DFT results

Rh2 Ru1 V3 in Cmmm
functional: r2SCAN meta-GGA
closest V–Ru contact distance: 2.60 Å
closest V–Rh contact distance: 2.62 Å

K3Li2CuF8 in P-3m1
functional: r2SCAN meta-GGA
magnetic moment per atom: 0.00 Bohr magnetons per atom

La2 S6 Sc1 Ti1 in P2$_1$/c
functional: r2SCAN meta-GGA
volume per atom: 22.2 Å3/atom

CaLa2S2F4 in I4/mmm
functional: r2SCAN meta-GGA
average electron effective mass: 0.59 m0